compound & system & theory & remark & removal energy (at the easiest site found, with any ligands taken from the surface) [eV] \\
\hline
GaN(0001) at θ(F) = 0.75 ML with respect to top-layer Ga, with 7.6 × 10¹⁴ HF cm⁻² adsorbed & removal of one surface atom as NH3(g), in-plane supercell area: 1.05 nm2 & RPBE//r2SCAN+rVV10 & not checked against measurements; a rebuilt layer, which a real surface needn't reach; an upper bound; the polar slab has an unscreened field & 1.18 \\
initially bare amorphous InGaZnO$_4$ surface at an adsorbed HF coverage of 3.4 nm⁻² & removal of one surface atom as InF3(g), in-plane supercell area: 1.16 nm2 & RPBE//r2SCAN+rVV10 & not checked against measurements; a rebuilt layer, which a real surface needn't reach; an upper bound; one patch of a glass that a learned potential made & 4.02 \\